the O-transfer step from adsorbed CH$_3$C(O)CC(CH$_3$)O to the Mo(110) surface, CH$_3$C(O)CC(CH$_3$)O* → CH$_3$CCC(CH$_3$)O* + O* was studied in rev-vdW-DF2 (remark: this method missed its lab check), where its E$_a$ from the adsorbed reactant equals 0.30 eV.

Substitutional zirconium on the silicon site in 4H-SiC (4H polytype, quasi-cubic (k) Si site, neutral) was studied in DFT (r2SCAN), where its Zr-C bond length (3 nearest C atoms) equals 2.10 Å, its force constant k of the Zr–C stretch (3 nearest C atoms) equals 13.9 eV/Å², its d(Zr–C) for the 4th nearest C atom equals 2.14 Å and its bond-stretching force constant k between Zr and its 4th closest C atom equals 12.2 eV/Å².

Within RPBE//rev-vdW-DF2, HfH on the mixed hafnium/nitrogen-terminated HfN (100) surface (remark: the same calculation in rev-vdW-DF2 missed its lab check) is found to have an E$_f$ relative to Hf(s) and H$_2$(g) of 1.47 eV.

Within HSE06 ΔSCF, a Ga atom (bonded to 4 N at 1.95 to 1.96 Å; 1.0 Å into the GaN from the interface at the Ga face (0001) of GaN) in a stack of fully strained Al$_{0.25}$Ga$_{0.75}$N on (0001) GaN (remark: atoms' shifts narrowly missed their lab check; one small model of the interface; the alloy is an ordered stand-in) is found to have a Ga 2p core-level shift with respect to the mean binding energy in the GaN interior of 0.06 eV.

Within DFT (PBEsol), HfO$_2$ (Pca2₁) ((011) film at +2% biaxial strain, uniform polarization reversal with oxygen crossing the cation planes, through Pbcm) (remark: not checked against measurements) is found to have a ferroelectric switching energy barrier of 165.7 meV per formula unit and a spontaneous polarization P$_s$ (half the switched charge along c) of 70.8 μC cm⁻².

Within DFT (PBEsol), the band of the Si-O stretch of OH bonded to Si (mixed with the motion of the slab's own bonds; 4 modes per cell) at the reacting site before the step O-H* + SiMe3(NMe2) → O-SiMe2(NMe2)* + CH4 on a-SiO$_2$ (4.1 OH/nm²) (1.5 nm² cell) (remark: one small patch, and a learned potential made the glass) is found to have a mean internuclear distance r of the bonds taking part in the stretch of 1.630 Å.

Within DD-PBE0, O interstitial in amorphous InGaZnO$_4$ (at a site where it rests at charge 0 as a peroxide ion, with O bonded to Ga at 1.96 Å, Zn at 2.07 Å, In at 2.38 Å, and O bonded to Ga at 2.05 Å, Ga at 2.12 Å, In at 2.38 Å) (remark: a learned potential made the glass; not checked against measurements, and a related check on crystals missed; one site in one model; includes a lasting rearrangement of the glass) is found to have a charge-state transition level (−2/0) under the CBM of 1.51 eV and a charge-state transition level (−2/0) referenced to the VBM of 2.09 eV.

The reaction Mo(CO)6 → Mo(CO)5* + CO at a full inhibitor layer of methanesulfonic acid (bound by MeSO3H + OH* → CH3SO3* + H2O; 3.6 per nm²) on amorphous Al2O3 with 7.2 OH per nm² (1.11 nm² cell) was studied in rev-vdW-DF2//r²SCAN+rVV10 (remark: not checked against measurements; one patch of a glass that a learned potential made; the slab has a lower form), where its reaction energy with the products still adsorbed, referenced to the separated reactants equals 1.77 eV and its overall energy change of reaction from isolated reactants to isolated products equals 1.89 eV.

gaseous IrO2Br (name: bromodioxoiridium) was studied in CCSD(T)//ωB97X-D3(BJ) (remark: not checked against measurements), where its IP_vert equals 10.20 eV, its adiabatic ionization potential equals 10.14 eV, its E(neutral) − E(anion) with both at the neutral equilibrium geometry equals 1.93 eV, its adiabatic electron affinity (EA_a) equals 2.48 eV and its anion vertical electron detachment energy (VEDE) equals 2.93 eV.

Within r²SCAN+rVV10, one Ne atom in amorphous ZrO2 (at one cell's lowest site, centred 2.32 Å from the nearest atom of the undisturbed glass, closest contact Ne to O 2.48 Å, at rest) (remark: a learned potential made the glass) is found to have a highest harmonic normal-mode frequency of the gas species with the glass network fixed of 250 cm-1, a 2nd highest harmonic frequency of the guest (host atoms fixed) of 170 cm-1 and a harmonic vibrational frequency of the guest's 3rd highest mode with the glass atoms frozen of 110 cm-1.

Within transition-state theory on CCSD(T)//PBE0-D3(BJ), the gas-phase reaction TaH(NMe2)4 → Ta(NMe2)3 + HNMe2 (remark: not checked against measurements; the saddle lies below the separated products) is found to have a log10 of the HPL rate constant k∞ in s⁻¹ at 200 °C of -9.1, a log10 of the HPL rate constant k∞ in s⁻¹ at 300 °C of -5.2 and a log10 of the HPL rate constant k∞ in s⁻¹ at 400 °C of -2.5.

A surface Ni atom (bonded to 6 Al and 3 Ni, and to 2 N of the adsorbate; 0.1 Å below the adsorbate-free surface's top heavy atom) beside intact adsorbed N2O on bare, unpassivated (110) NiAl (coverage 1.08 per nm²) was studied in r²SCAN on r²SCAN+rVV10 geometries (remark: at best metastable, as a reacted form is lower), where its ground-state Bader charge of Ni equals -1.08 e and its Bader charge on core-ionised Ni, counting the hole's positive charge equals -0.47 e.

The reaction NH2* + pyrrole → NC4H4* + NH3 on a-Si$_3$N$_4$ with an areal density of 4.3 per nm² for NH$_2$ and 4.3 per nm² for NH (1.16 nm² cell) was studied in HSE06-D3(BJ)//r²SCAN+rVV10 (remark: r2SCAN+rVV10 missed its lab check on barriers; its edge-sharing tetrahedra may be unusually reactive; one patch of a glass that a learned potential made; the slab has a lower form), where its surface reaction barrier starting from the adsorbed state equals 1.65 eV and its transition-state energy relative to the separated reactants equals 0.79 eV.

Within HSE06 at r²SCAN's lattice, Ti on Al's site next to interstitial H in wurtzite AlN in P63mc (charge 0, Cs symmetry, local vibrational mode: the highest of 3, mainly a stretch of Ti-H) is found to have a wave number within the harmonic approximation of 1838 cm-1.

Within r²SCAN+rVV10, the band of the bend of H bonded to Ge and Si (mixed with the bend of GeH bonded to two Si; the lower in wavenumber of 2 such; one mode per cell) at the reacting site after the step H* + H* → H2(g) (with both atoms from the first of two neighbouring top atoms that aren't dimerised (SiH-H and GeH-H); each site atom also has an outer H) on H-covered Si(001)-2×1 (2.4 nm² cell) (remark: the product may have lower forms) is found to have a wave number (harmonic) of 601 cm-1 and a ν̃_harm with H replaced by ²H of 429 cm-1.

Within ωB97M-V//ωB97X-D3(BJ), gaseous CoH2Cl (name: chlorodihydridocobalt) (remark: a ground state's spin is unsure; a species has a lower, rearranged form) is found to have an electronic energy difference E(quintet) − E(singlet) of 0.16 eV.